Pd3HgTlSe2 [R-3m] | PBEsol, fully quasi-harmonic | PBEsol orientation-averaged coefficient of linear thermal expansion α at 300 K in the full quasiharmonic approximation 19.0 ppm/°C
CsCl-type MgTb | PBEsol | PBEsol orientation-averaged coefficient of linear thermal expansion α at 300 K in the full quasiharmonic approximation 15.8 ppm/°C | isentropic temperature-pressure coefficient (PBEsol, 300 K) 8.7 K/GPa